Calculated properties

r2SCAN predicts that BaSr11Cu12Sc12Se36 in Imm2 has a ΔHf of -1.70 eV atom⁻¹.
r2SCAN predicts that Ta2La2SrN6 in I4/mmm has a ΔHf of -1.53 eV atom⁻¹.
r2SCAN+rVV10 predicts that Mg2BaLi10 in Fmmm has a ΔHf of 0.01 eV atom⁻¹.
r2SCAN gives WCu3Si8P12 in P1 a ΔHf of -0.15 eV atom⁻¹.
r2SCAN+rVV10 predicts that Zn2NiTi3 in P4mm has a ΔHf of -0.27 eV atom⁻¹.
r2SCANh predicts that Ti7Mg16SiO32 in C2 has a ΔHf of -3.16 eV atom⁻¹.
r2SCAN predicts that Cu12Zr12O4S in F-43m (nonmagnetic calculation) has a ΔHf of -0.94 eV atom⁻¹.
r2SCAN+U predicts that Gd4Mo4O11 in Pbam has a ΔHf of -2.78 eV atom⁻¹.